Computed values

With r2SCAN+D3(BJ), we obtain for mercury(I) iodide [P6₃mc] (at 0.5 GPa) a H − H(I4/mmm) of 328.8 meV/atom.